Computed values

1. InSc3Ga2N6 (space group P1, triclinic): HSE06 hybrid DFT mixing energy relative to GaIn2N3 and GaSc2N3 in the Imm2 structure -4.195 meV atom⁻¹